Calculated properties

| Compound | Space group | System | Functional | Remark | Result |
|---|---|---|---|---|---|
| amorphous mixed oxide of indium, gallium and zinc in the atomic proportions 4:2:3 | - | O atom (neighbours Ga at 1.80 Å (which has 4 O), Zn at 2.08 Å (4 O), In at 2.12 Å (5 O)), quenched sample no. 6, free of defects | r2SCAN ΔSCF | not checked against measurements; a learned potential made the glass | E_B(O 1s) − ⟨E_B(O 1s, defect-free film)⟩ 0.24 eV |
| β-ZrF4(100) | - | reaction Zr* + 4 F* + HCl(g) → Zr vacancy + ZrF3Cl(g) + HF(g) at a top Zr atom (originally bonded to 6 F), 1.54 nm² cell | ωB97M-V//r2SCAN+rVV10 | r2SCAN+rVV10 missed its lab check on which materials etch | overall reaction energy, normalized per atom removed 3.71 eV |
| otherwise H-covered 4H-SiC(0001) | - | reaction PH2* → PH* + H* (decomposition of an adsorbed fragment; the group's H moves to a surface Si atom that is two bonds from its site) at two neighbouring top atoms (Si-PH2 and bare Si), 0.98 nm² cell | rev-vdW-DF2//r2SCAN+rVV10 | r2SCAN+rVV10 missed its lab check on barriers | energy barrier 0.32 eV; ΔE‡_rev 0.60 eV |
| indium gallium oxide (amorphous, 2 In per 1 Ga) | - | In atom (bonded to 6 O; 3.28 Å from the defect) at interstitial H (charge -1; as H on metal; nearest metals Ga at 1.5 Å, Ga at 2.6 Å, Ga at 2.9 Å, In at 2.9 Å and In at 3.3 Å) | LAK on r2SCAN geometries | such values missed their lab check, which had only other elements; a learned potential made the glass; usually not the lowest form at this charge; includes a lasting rearrangement of the glass | indium-115 quadrupolar coupling C_Q 115 MHz |
| ordered InAs0.25P0.75 | P-43m | F dopant on a P site (FP), ordered alloy, under the most favorable growth conditions for the defect, Δμ_F = -3.79 eV and Δμ_P = -0.7 eV relative to the elemental phases | r2SCAN+rVV10 with HSE06 band edges | not checked against measurements | defect formation energy ΔH_D,q (q = +2, E_F = E_V) 0.44 eV; defect formation energy ΔH_D,q (q = +1, E_F = E_V) 1.12 eV; defect formation energy ΔH_D,q (q = 0, E_F = E_V) 1.28 eV; defect formation energy ΔH_D,q (q = -1, E_F = E_V) 3.10 eV; defect formation energy ΔH_D,q (q = -2, E_F = E_V) 4.48 eV; defect formation enthalpy with the Fermi energy at midgap 1.28 eV |
| otherwise H-covered Si(001)-2×1 | - | reaction B2H6(g) → BH3* + BH3(g) (dissociative adsorption; one BH3 stays on the Si atom) at the two atoms of one dimer (bare Si and bare Ge), 2.36 nm² cell | HSE06-D3(BJ)//r2SCAN+rVV10 | r2SCAN+rVV10 missed its lab check on barriers; a lower path may exist; no saddle was found | activation energy from the adsorbed state 1.15 eV; energetic span of the reaction path, desorption included (largest rise from any state to a later one) 1.15 eV |
| sinoite (Si2N2O) | - | antisite N on the O sublattice (NO), charge -1, atom: O with 2 Si at 1.63 Å, 3.4 Å from the defect | r2SCAN ΔSCF | such values missed their lab check | E_B(O 1s) − E_B(O 1s, perfect crystal) -0.67 eV; initial-state O 1s binding-energy shift with respect to the pristine crystal -0.65 eV; screening contribution to the O 1s binding-energy shift with respect to the pristine crystal -0.02 eV |
| reaction Pt(MeCp)(CH3)3* → Pt(MeCp)(CH3)2* + CH3* on Si-terminated PtSi(011) (axes b < a < c) precovered with 3.8 N(CH3)2 per nm² | - | supercell area of 1.58 nm² | r2SCAN+rVV10//rev-vdW-DF2 | the same calculation in rev-vdW-DF2 missed its lab check on clean surfaces' barriers | activation barrier relative to the adsorbed reactant 0.49 eV; E_TS relative to the gas-phase reactant -0.11 eV |